Computed values

[r2SCAN's harmonic phonons, and in part a learned potential's expansion of a structure that it relaxed and DFT didn't] AlGeO3 (P-31m, No. 162): band-gap ZPR with r2SCAN phonons = -564 meV, vibrational correction to the static bandgap at room temperature from r2SCAN lattice dynamics = -669 meV, temperature coefficient of the bandgap dE_g/dT around 300 K using r2SCAN phonons = -0.726 meV/K
[r2SCAN] BeAlSiO5H (P2_1/c, No. 14): bulk modulus K = 158 GPa [experimental value: bulk modulus 159 GPa (euclase, single crystal, isothermal, pressure derivative assumed 4, static compression)]
[r2SCAN+D4] RhGeTe4 (C2/m, No. 12): magnetic moment per atom = 0.00 μB/atom
[r2SCAN] Ta5As4 (I4/m, No. 87): D_calc = 12.00 g/cc, energy relative to competing phases = -13 meV per atom, cohesion energy = 6.29 eV per atom, DOS(E_F) = 0.29 per eV per atom
[r2SCAN+rVV10] HfSc5C4 (C2/m, No. 12): calculated E_g = 0.00 eV
[band alignment in G0W0 (on r2SCAN's bands)] MgBe2Se3 (Cc), (33-1) surface: quasiparticle ionisation energy (IE) from G_0W_0 = 7.39 eV, EA (G0W0, most stable surface) = 3.00 eV
[r2SCAN+rVV10] CdCa2As2(001) (Cmc2_1, No. 36) (remark: may be polar): surface energy σ = 0.88 J/m2
[r2SCAN] Na3Ba7Ir2 (Cmmm) (remark: another defect is cheaper): minimum swap energy ΔE_swap over pairs of unlike atoms = 0.72 eV
[r2SCAN] MnMoZr (Imma, No. 74): G-modulus = 65 GPa, elastic modulus = 171 GPa
[r2SCAN] Al2InSb3 (Cc, No. 9): heat of formation = -0.26 eV per atom
[r2SCAN] Cu8Si (I4/mmm), (301) surface: DFT-r2SCAN adsorption energy of atomic fluorine = -0.795 eV
[HSE06, as a correction to r2SCAN] Al2ZnGeN4(110) (I-42m, No. 121): electron affinity (EA) from the HSE06 hybrid functional = 2.62 eV, ionization energy of the lowest-energy surface (HSE06) = 6.87 eV
[r2SCAN] GaAuBa(210) (P2_13, No. 198): WF = 3.09 eV
[r2SCAN] tetragonal Ni2BaAs2: D_calc = 6.68 g/cc, energy relative to competing phases = -7 meV per atom, cohesion energy = 4.16 eV per atom, DOS(E_F) = 0.70 per eV per atom
[r2SCAN+rVV10] In24CuAs7Se48 (P1, No. 1): mean atomic volume = 27.2 Å3/atom
[r2SCAN] MgZr6N (P-1), (001) surface: WF = 3.43 eV